HSE06 hybrid DFT run on As dangling bond backed by one each of As, Ga and In, with a SH group added, near the interface of Al2O3 on As-terminated In0.5Ga0.5As(001), 1.3 Å inside In0.5Ga0.5As from interface 2, where its bottom As-terminated (001) surface meets Al2O3 (remark: one site in one model; the site was built around H, so may be tight; a lower structure may be missing; the passivant also bonds to other atoms; a nearby site is lower; a lower state of another sort isn't counted; not checked against measurements) finished: SH binding energy (positive = bound) vs. the free radical, charge state 0 before and after = 2.08 eV, binding energy (positive if bound) relative to a free SH radical, Fermi level at the VBM of In0.5Ga0.5As = 1.91 eV, energy released on binding a free SH radical, Fermi level at the middle of the In0.5Ga0.5As band gap = 1.65 eV, SH dissociation energy to the free SH radical, Fermi level at the conduction-band edge of In0.5Ga0.5As = 1.39 eV